1. In-Ga-Zn oxide (amorphous, 2:3:1 metal atomic ratio), O atom (bonded to 1 In, 2 Ga and 1 Zn; to 1 In, 1 Ga and 1 Zn without the defect; 3.75 Å from the defect) at interstitial H (charge -1; as a hydroxyl; nearest metals Ga at 2.6 Å, Ga at 2.6 Å, Ga at 2.8 Å, Ga at 3.4 Å and Zn at 3.4 Å): DFT-r2SCAN (remark: such values missed their lab check; a learned potential made the glass; it may ionize in a larger cell; metals trap two of the electrons, and in HSE06 such forms are almost never as stable as charge +1; the sign means little, as η is near 1) quadrupole coupling C_Q of ¹⁷O -3.00 MHz, field-gradient asymmetry η 0.94
2. In-Ga-Zn oxide (amorphous, 3:2:1 metal atomic ratio), O atom (bonded to 2 Ga and 1 Zn at 1.81 to 2.02 Å), non-defective cell, melt-quench realization 4: HSE06 on r2SCAN geometries (remark: such values missed their lab check; a learned potential made the glass) quadrupole coupling C_Q of ¹⁷O 5.55 MHz
3. amorphous In-Ga-O with In:Ga = 1:5, O atom (bonded to 1 In and 2 Ga; 2.48 Å from the defect) at interstitial H (charge -1; as a hydroxyl; nearest metals Ga at 2.3 Å, Ga at 2.5 Å, Ga at 2.6 Å, Ga at 2.7 Å and Ga at 2.7 Å): DFT-r2SCAN (remark: such values missed their lab check; a learned potential made the glass; metals trap two of the electrons, and in HSE06 such forms are almost never as stable as charge +1; includes a lasting rearrangement of the glass) quadrupole coupling C_Q of ¹⁷O 5.68 MHz, field-gradient asymmetry η 0.44
4. amorphous In-Ga-O with In:Ga = 2:1, O atom (bonded to 2 In and 2 Ga at 1.88 to 2.31 Å), non-defective cell, melt-quench realization 8: DFT-r2SCAN (remark: such values missed their lab check; a learned potential made the glass) quadrupole coupling C_Q of ¹⁷O 2.90 MHz, field-gradient asymmetry η 0.21
5. amorphous InGaZnO4 (cooled at 3 K/ps), O atom (bonded to 2 Ga and 2 Zn; 2.71 Å from the defect) at interstitial H (charge -1; as H on metal; nearest metals Zn at 1.6 Å, Ga at 1.7 Å, Zn at 3.0 Å, Ga at 3.2 Å and In at 3.3 Å): LAK on r2SCAN geometries (remark: such values missed their lab check; a learned potential made the glass; usually not the lowest form at this charge; the sign means little, as η is near 1) quadrupole coupling C_Q of ¹⁷O -2.31 MHz
6. amorphous Ga-Zn oxide (Ga:Zn = 1:1), O atom (bonded to 2 Ga and 1 Zn; 3.67 Å from the defect) at an O vacancy with one H 2.8 Å away (charge -1; as H on metal; the missing O was bonded to 2 Ga and 1 Zn; the metals nearest to the vacant site are Ga at 1.5 Å, Zn at 1.9 Å, Ga at 2.1 Å, Zn at 3.3 Å and Ga at 3.4 Å): LAK on r2SCAN geometries (remark: such values missed their lab check; a learned potential made the glass; metals trap two of the electrons) quadrupole coupling C_Q of ¹⁷O 5.43 MHz
7. amorphous Ga-Zn-O with Ga:Zn = 2:1, O atom (bonded to 2 Ga and 1 Zn; 3.60 Å from the defect) at an O vacancy holding one H (charge +1; as H on metal; the missing O was bonded to 3 Ga; nearest metals Ga at 1.8 Å, Ga at 1.9 Å, Ga at 2.8 Å, Ga at 3.5 Å and Ga at 3.7 Å): DFT-r2SCAN (remark: such values missed their lab check; a learned potential made the glass; includes a lasting rearrangement of the glass) quadrupole coupling C_Q of ¹⁷O 4.89 MHz, field-gradient asymmetry η 0.42
8. amorphous In-Ga-Zn oxide (In:Ga:Zn = 3:1:1), O atom (bonded to 2 In and 2 Zn; 2.52 Å from the defect) at an O vacancy with one H 2.2 Å away (charge -1; as H on metal; the missing O was bonded to 2 In and 1 Zn; the metals nearest to the vacant site are In at 1.6 Å, Zn at 1.7 Å, In at 2.4 Å, Ga at 3.3 Å and In at 3.5 Å): DFT-r2SCAN (remark: such values missed their lab check; a learned potential made the glass; it may ionize in a larger cell; metals trap two of the electrons, and in HSE06 such forms are almost never as stable as charge +1) quadrupole coupling C_Q of ¹⁷O -1.75 MHz, field-gradient asymmetry η 0.53
9. amorphous In-Zn-O with In:Zn = 1:5, O atom (bonded to 1 In and 3 Zn; 2.83 Å from the defect) at an O vacancy (charge 0; the missing O was bonded to 1 In and 3 Zn; nearest metals Zn at 1.7 Å, Zn at 1.7 Å, Zn at 1.7 Å, In at 2.5 Å and In at 3.4 Å): DFT-r2SCAN (remark: such values missed their lab check; a learned potential made the glass) quadrupole coupling C_Q of ¹⁷O 0.93 MHz, field-gradient asymmetry η 0.46
10. In-Ga-Zn oxide (amorphous, 1:3:6 metal atomic ratio), O atom (bonded to 1 Ga and 3 Zn; 3.89 Å from the defect) at interstitial H (charge -1; as a hydroxyl; nearest metals Zn at 2.4 Å, In at 2.6 Å, Ga at 2.6 Å, Ga at 2.6 Å and Zn at 2.7 Å): LAK on r2SCAN geometries (remark: such values missed their lab check; a learned potential made the glass; metals trap two of the electrons, and in HSE06 such forms are almost never as stable as charge +1) quadrupole coupling C_Q of ¹⁷O -2.29 MHz
11. amorphous Ga-Zn-O with Ga:Zn = 5:1, O atom (bonded to 3 Ga; 2.62 Å from the defect) at interstitial H (charge +1; as a hydroxyl; nearest metals Ga at 2.4 Å, Ga at 2.4 Å, Ga at 2.6 Å, Zn at 2.7 Å and Zn at 3.1 Å): LAK on r2SCAN geometries (remark: such values missed their lab check; a learned potential made the glass; the sign means little, as η is near 1) quadrupole coupling C_Q of ¹⁷O 4.51 MHz
12. amorphous In-Zn-O with In:Zn = 1:2, O atom (bonded to 3 In; 3.74 Å from the defect) at interstitial H (charge -1; as H on metal; nearest metals Zn at 1.9 Å, In at 1.9 Å, Zn at 1.9 Å, Zn at 3.2 Å and Zn at 3.2 Å): HSE06 on r2SCAN geometries (remark: such values missed their lab check; a learned potential made the glass; usually not the lowest form at this charge; includes a lasting rearrangement of the glass) quadrupole coupling C_Q of ¹⁷O 4.53 MHz
13. amorphous In-Ga-O with In:Ga = 3:1, O atom (bonded to 2 In and 2 Ga at 1.94 to 2.37 Å), non-defective cell, melt-quench realization 8: DFT-r2SCAN (remark: such values missed their lab check; a learned potential made the glass) quadrupole coupling C_Q of ¹⁷O -3.34 MHz, field-gradient asymmetry η 0.52